AlB2-type NbB2 [P6/mmm], Mo substituting for Nb, 1 in 8 / r2SCAN / N(E) within ~0.4 eV of EF: 0.316 states/eV per atom
trigonal TaWS₄ [P3̄m1], S_W× defect, 48-atom host supercell / r2SCAN / N(E) within ~0.4 eV of EF: 0.398 states/eV per atom
orthorhombic ReMo₂TaS₈ [Pmm2], Cl_S defect (next to 1 Mo and 2 Ta), 1 of 16 replaced / rev-vdW-DF2 / N(E) within ~0.4 eV of EF: 0.364 states/eV per atom
C15 Zn₂Zr, In_Zn defect, 1 of 16 replaced / r²SCAN+rVV10 (remark: doubtful) / N(E) within ~0.4 eV of EF: 0.881 states/eV per atom
hexagonal MoNbSe₄ [P6̄m2], v_Se× defect (next to 3 Nb), 24-atom host supercell / GFN1-xTB (tight binding) / N(E) within ~0.4 eV of EF: 0.501 states/eV per atom
monoclinic Hf₂CN [C2/m] / LDA / N(E) within ~0.4 eV of EF: 0.259 states/eV per atom
orthorhombic WVN₂ [Imm2], Mn_V defect, 1 of 8 replaced / r2SCAN / N(E) within ~0.4 eV of EF: 0.402 states/eV per atom / spin polarization P close to the Fermi level: 5.11 % / total magnetization of the cell: 4.821 Bohr magnetons / maximum local spin moment: 3.502 Bohr magnetons
TaWS3Te [P3m1], neutral W interstitial, 24-atom cell / rev-vdW-DF2 / N(E) within ~0.4 eV of EF: 0.364 states/eV per atom
orthorhombic Ir₂MoZrSi₂ [Pmn2₁] / PBEsol / N(E) within ~0.4 eV of EF: 0.570 states/eV per atom
Si7C [P-4m2], neutral Si vacancy (site 3 of 4), 32-atom cell / GFN1-xTB (tight binding) / N(E) within ~0.4 eV of EF: 0.273 states/eV per atom
layered TiLiO₂, N_O defect, 1 of 14 replaced / PBE / N(E) within ~0.4 eV of EF: 0.396 states/eV per atom
tetragonal Pb₂Mg₂Ba [P4/nmm] / vdW-DF-C09 (remark: doubtful) / N(E) within ~0.4 eV of EF: 0.246 states/eV per atom
HfZr3CN3 [I4mm], O substituting for N (next to 1 Hf and 5 Zr), 8.33% O / RPBE / N(E) within ~0.4 eV of EF: 0.261 states/eV per atom
hexagonal CoPd₂Ni [P6̄m2] / PBE / N(E) within ~0.4 eV of EF: 1.380 states/eV per atom / spin polarization P close to the Fermi level: -71.35 % / maximum local spin moment: 1.987 Bohr magnetons
NbSi2C3 [P3m1], neutral Si vacancy (site 2 of 2), 24-atom cell / BLYP / N(E) within ~0.4 eV of EF: 0.286 states/eV per atom
MnFe3Ni4 [I4/mmm], Cr substituting for Fe (next to 4 Fe and 8 Ni), 16.7% Cr / PBEsol (remark: doubtful) / N(E) within ~0.4 eV of EF: 1.003 states/eV per atom / spin polarization P close to the Fermi level: -14.66 % / total magnetization of the cell: 18.95 Bohr magnetons / maximum local spin moment: 2.666 Bohr magnetons
monoclinic Pt₃ZrSi₄ [Pm], Nb_Zr defect, -3% biaxial strain in the (001) plane (indexed on the ordered cell), 1 in 4 / PBEsol / N(E) within ~0.4 eV of EF: 0.443 states/eV per atom
bcc Fe [Im-3m] / PBEsol / N(E) within ~0.4 eV of EF: 0.934 states/eV per atom / spin polarization P close to the Fermi level: 34.62 % / maximum local spin moment: 2.090 Bohr magnetons; vs experimental value: ordered moment 2.175 μB (α, for Fe, 300 K, spin moment)
hexagonal rhenium diboride [P6₃/mmc], Ti_Re defect, 1 of 8 replaced / BLYP / N(E) within ~0.4 eV of EF: 0.230 states/eV per atom
Sr2PtAgAs2 [P-6m2], neutral Pt vacancy, 24-atom cell / PBEsol (remark: doubtful: the average over energy may be far from the value at the Fermi level itself, and can even change the other way) / N(E) within ~0.4 eV of EF: 0.271 states/eV per atom
rhombohedral CdPbTe₂ [R3̄m], Al_Pb defect, dopant: Al, 14.3% / PBE / N(E) within ~0.4 eV of EF: 0.171 states/eV per atom
Rh2P [Fm-3m], neutral Rh vacancy, 24-atom cell / rSCAN / N(E) within ~0.4 eV of EF: 0.340 states/eV per atom
4H-niobium diselenide / r2SCAN (remark: doubtful) / N(E) within ~0.4 eV of EF: 0.690 states/eV per atom
trigonal ordered TiS₁.₅Se₀.₅ [P3m1], v_Se× defect, 24-atom host supercell / GFN1-xTB (tight binding) (remark: doubtful: it relaxed to a cell whose proportions differ from the given one's by over 8%) / N(E) within ~0.4 eV of EF: 0.834 states/eV per atom